First-principles data

formula  symmetry  functional  formation energy [eV/atom]
Zn2Si2As3P  No. 5  r2SCAN  -0.31
brannerite-type zinc metavanadate  No. 12  r2SCAN  -2.34
AlSrAs  No. 62  r2SCAN  -0.93
layered perovskite MgRb2F4  -  r2SCAN  -3.37
Sr2AgScO4  P4/mmm  r2SCAN  -2.69
TaY3O7  No. 20  r2SCAN  -3.71
Pb4TeCl6  No. 44  r2SCAN+rVV10  -1.25
Li2PtF6  P42/mnm  r2SCAN+rVV10  -2.37
V2NaO4  No. 15  r2SCAN+U  -2.40
Ti3CrLa3O12  No. 6  r2SCAN+U  -3.45
BeZrAsP  No. 9  r2SCAN  -0.62
Sc16CrGe15O56  R-3m  r2SCAN  -2.78